Computed values

rhombohedral LaAlO3 (No. 167), Fe_{Al} center by HSE (remark: this charge state isn't settled) → nearest-neighbour distance d_NN of Fe (neighbour: O), charge +3 1.83 Å, off-centre displacement of the Fe atom at charge +3 0.00 Å, nearest-neighbour distance d_NN of Fe (neighbour: O), charge +2 1.84 Å, off-centre displacement of the Fe atom at charge +2 0.00 Å, nearest-neighbour distance d_NN of Fe (neighbour: O), charge +1 1.84 Å, off-centre displacement of the Fe atom at charge +1 0.00 Å